According to DFT (PBEsol), the La-Mn-Ga compound La$_{2}$MnGa$_{6}$ [Fm$\bar{3}$m, no. 225] has a lowest optical phonon at the zone centre (negative if imaginary) of 89.73 cm⁻¹.
According to EAM (force field), NiAgCu2 [I-4m2] has a lowest optical phonon at the zone centre (negative if imaginary) of 126.5 cm⁻¹.
According to DFT (PBEsol), the Ag-Cu-Sn compound AgCuSn [I4/mmm, no. 139] has a lowest optical phonon at the zone centre (negative if imaginary) of 66.28 cm⁻¹.
At the MEAM (force field) level, the Pd-Ni compound PdNi$_{5}$ [P2/m, no. 10] shows a lowest optical phonon at the zone centre (negative if imaginary) of 117.6 cm⁻¹.
At the PET-MAD-S 1.6 (machine-learned potential) level, AISe [P4/nmm, no. 129] shows a lowest optical phonon at the zone centre (negative if imaginary) of 21.75 cm⁻¹.
At the MACE-MPA-0+D3(BJ) (machine-learned potential) level, Ga$_{2}$Al$_{2}$SiO$_{8}$ [C2/m, no. 12] shows a lowest optical phonon at the zone centre (negative if imaginary) of 111.2 cm⁻¹.
At the PBE+D3(BJ) level, BiSbSeTe2 [R3m] shows a lowest optical phonon at the zone centre (negative if imaginary) of 44.68 cm⁻¹.
According to SevenNet-l3i5 (machine-learned potential), the Ir-Co compound IrCo$_{2}$ [Immm, no. 71] has a lowest optical phonon at the zone centre (negative if imaginary) of 120.7 cm⁻¹.
At the DFT (PBEsol) level, the Pd-Ni-Bi compound PdNiBi$_{2}$ [P$\bar{3}$m1, no. 164] shows a lowest optical phonon at the zone centre (negative if imaginary) of 97.39 cm⁻¹.
According to MACE-MPA-0+D3(BJ) (machine-learned potential), In2SeS [Pmn21] has a lowest optical phonon at the zone centre (negative if imaginary) of 37.11 cm⁻¹.
According to MACE-MPA-0 (machine-learned potential), the Li-Mg compound Li$_{3}$Mg$_{2}$ [C2/m, no. 12] has a lowest optical phonon at the zone centre (negative if imaginary) of 114.9 cm⁻¹.
According to EAM (force field), the Ag-Cu-Al compound Ag$_{2}$CuAl$_{2}$ [C2/m, no. 12] has a lowest optical phonon at the zone centre (negative if imaginary) of 106.7 cm⁻¹.
At the PBE+D3(BJ) level, InGaSe$_{2}$ (indium gallium selenide) [P$\bar{3}$m1, no. 164] shows a lowest optical phonon at the zone centre (negative if imaginary) of 17.79 cm⁻¹.
According to r²SCAN+D3(BJ), TaNbC$_{2}$ (tantalum niobium carbide) [P4/mmm, no. 123] has a lowest optical phonon at the zone centre (negative if imaginary) of 184.3 cm⁻¹.
According to DFT (PBE), HfTa$_{2}$Mo$_{2}$C$_{5}$ (hafnium tantalum molybdenum carbide) [C2/m, no. 12] has a lowest optical phonon at the zone centre (negative if imaginary) of 83.75 cm⁻¹.
At the DFT (PBE) level, Ta2NbC3 [P-3m1] shows a lowest optical phonon at the zone centre (negative if imaginary) of 103.1 cm⁻¹.
According to DFT (PBE), RuPt4 [I4/mmm] has a lowest optical phonon at the zone centre (negative if imaginary) of 62.04 cm⁻¹.
According to DFT (PBEsol), Ge$_{3}$C [P3m1, no. 156] has a lowest optical phonon at the zone centre (negative if imaginary) of 48.22 cm⁻¹.
According to PET-OMat-S (machine-learned potential), HfMoN$_{2}$ (hafnium molybdenum nitride) [P$\bar{6}$m2, no. 187] has a lowest optical phonon at the zone centre (negative if imaginary) of 125.6 cm⁻¹.
According to DFT (PBEsol), Ga$_{2}$Al$_{3}$P$_{3}$As$_{2}$ [Cm, no. 8] has a lowest optical phonon at the zone centre (negative if imaginary) of 76.18 cm⁻¹.
According to PET-OMAD-S+D3(BJ) (machine-learned potential), TiSi$_{3}$C$_{4}$ [P3m1, no. 156] has a lowest optical phonon at the zone centre (negative if imaginary) of 121.0 cm⁻¹.
According to DFT-LDA, HfW$_{2}$CrN$_{2}$ (hafnium tungsten chromium nitride) [P4mm, no. 99] has a lowest optical phonon at the zone centre (negative if imaginary) of 106.4 cm⁻¹.
According to DFT (PBEsol), YNbO4 [P21] has a lowest optical phonon at the zone centre (negative if imaginary) of 115.4 cm⁻¹, a mean electronic relative permittivity of 5.684 and a long-wavelength refractive index (mean over directions) of 2.384.
According to DFT (PBEsol), MgZn4S4Se [R3m] has a lowest optical phonon at the zone centre (negative if imaginary) of 38.80 cm⁻¹.
According to MACE-MPA-0 (machine-learned potential), the Fe-Co-Ni compound FeCoNi [P2/m, no. 10] has a lowest optical phonon at the zone centre (negative if imaginary) of 80.49 cm⁻¹.
At the EAM (force field) level, the Fe-Pd-Ni compound FePdNi$_{2}$ [I4/mmm, no. 139] shows a lowest optical phonon at the zone centre (negative if imaginary) of 147.2 cm⁻¹.
At the PET-OMat-S+D3(BJ) (machine-learned potential) level, Sn$_{3}$SSe$_{5}$ [P31m, no. 157] shows a lowest optical phonon at the zone centre (negative if imaginary) of 60.52 cm⁻¹.
At the PET-MAD-S 1.6 (machine-learned potential) level, SrCaH$_{4}$ (strontium calcium hydride) [Pmc2$_{1}$, no. 26] shows a lowest optical phonon at the zone centre (negative if imaginary) of 99.94 cm⁻¹.
According to PET-OMAD-S (machine-learned potential), Sc$_{2}$In$_{3}$AlN$_{6}$ (scandium indium aluminum nitride) [C2/m, no. 12] has a lowest optical phonon at the zone centre (negative if imaginary) of 118.8 cm⁻¹.
At the MACE-MPA-0 (machine-learned potential) level, RuCoGeSi [P2$_{1}$, no. 4] shows a lowest optical phonon at the zone centre (negative if imaginary) of 130.4 cm⁻¹.
According to PET-MAD-S 1.6 (machine-learned potential), GaAlB$_{2}$N$_{4}$ [P3m1, no. 156] has a lowest optical phonon at the zone centre (negative if imaginary) of 135.0 cm⁻¹.
At the MACE-MPA-0 (machine-learned potential) level, PdPt$_{5}$Ge$_{3}$ (palladium platinum germanide) [Amm2, no. 38] shows a lowest optical phonon at the zone centre (negative if imaginary) of 42.29 cm⁻¹.